We ran r2SCAN+D3(BJ) on NbW2S6 (space group Cm) and found that its average Nb-site bond length (6 nearest neighbors) is 2.451 Å.
When monoclinic HfNb3N4 (space group C2/m) is calculated with r²SCAN, the average Nb-site bond length (6 nearest neighbors) is 2.248 Å.
When monoclinic ordered NbZrSe3.5Te0.5 (space group Pm) is calculated with r2SCAN+D3(BJ), the average Nb-site bond length (6 nearest neighbors) is 2.650 Å.
When V2Nb2S5Se3 (space group Pm) is calculated with rev-vdW-DF2, the average Nb-site bond length (6 nearest neighbors) is 2.511 Å.